DFT results

We ran RPBE on 4-atom copper cluster on the (0001) surface of ruthenium (lowest form found, unreacted with the surface) (remark: the same calculation in r2SCAN+rVV10 missed its lab check) and found that its binding energy per atom against isolated adatoms (positive if bound) is 0.16 eV, its energy to detach one atom as an isolated adatom is 0.23 eV, its energy per atom relative to the bulk metal is 0.09 eV, its binding energy per atom against free atoms (positive if bound) is 2.95 eV and its energy to split into adsorbed clusters of 2 and 2 atoms is 0.38 eV.

When a two-atom system of uncharged Rb and Mo in free space (lowest electronic state found, the interaction energy over the bare nuclei's repulsion) is calculated with scalar-relativistic r²SCAN (remark: not checked against measurements), the screening function (0.8 Å apart) is 0.0172, the screening function (0.9 Å apart) is 0.0124, the screening function (1 Å apart) is 0.00893, the screening function (1.1 Å apart) is 0.00642, the screening function (1.2 Å apart) is 0.00463 and the screening function (1.3 Å apart) is 0.00334.

We ran scalar-relativistic r²SCAN on a two-atom system of uncharged Na and Cr in free space (lowest electronic state found, spin-unrestricted) and found that its expectation value of S² (1.6 Å apart) is 8.93, its expectation value of S² (1.8 Å apart) is 8.94, its expectation value of S² (2 Å apart) is 8.95, its expectation value of S² (2.2 Å apart) is 8.97, its expectation value of S² (2.4 Å apart) is 9.00 and its expectation value of S² (2.6 Å apart) is 9.05.

When the Si-terminated C49-TiSi2(021) slab (cell edges a < c < b) with adsorbed SiH2Br2 is calculated with rev-vdW-DF2 (remark: some starts fell apart, so it may be short-lived), the Br-Si bond length within the adsorbate is 2.23 Å and the longest Si-H bond length within the adsorbate is 1.49 Å.